Simulation summary

Al2CuPd (space group Fm-3m) by DFT (r2SCAN) → average volume of palladium atoms by Bader partitioning 24.1 Å^3, average volume of copper atoms by Bader partitioning 15.9 Å^3, average volume of aluminum atoms by Bader partitioning 7.1 Å^3
Ag5O6Te (space group C2/m) by DFT (r2SCAN) → 2p orbital population per O atom (occupied states) 5.0, centre of gravity of the occupied O 2p states with respect to the Fermi energy -3.88 eV
BiLaPd (space group F-43m) by r2SCAN shifted to the HSE06 gap + spin-orbit coupling → static refractive index n(0) 4.29, optical dielectric constant 18.4, refractive index at 589 nm 4.03, photon energy at which the direct absorption coefficient reaches 1 μm⁻¹ 0.84 eV, computed offset of the absorption onset above the band gap 0.56 eV, photon energy at which the direct absorption coefficient reaches 10 μm⁻¹ 1.18 eV
BaLa4S6 (space group Cmcm) by r2SCAN+rVV10 → average Bader charge of Ba 1.49 e, average Bader charge of La 1.75 e, average Bader charge of S -1.41 e
Fe2NiPt (space group I4/mmm) by DFT (r2SCAN) → Fe magnetic moment 3.12 μ_B, Ni magnetic moment 0.78 μ_B, Pt magnetic moment 0.39 μ_B
Sc6Fe2Si (space group Immm) by DFT (r2SCAN) → V/N 20 Å3/atom
SrZrSi3O9 (space group P-6c2) by DFT (r2SCAN) → 4d orbital population per Zr atom (occupied states) 1.7, band center ε_4d − E_VBM of occupied Zr states -3.24 eV, 3p orbital population per Si atom (occupied states) 0.9, band center ε_3p − E_VBM of occupied Si states -4.20 eV, 2p orbital population per O atom (occupied states) 5.1, band center ε_2p − E_VBM of occupied O states -2.43 eV
Pd4Sc (space group Imma) by DFT (r2SCAN) → formation energy per atom -0.6 eV/atom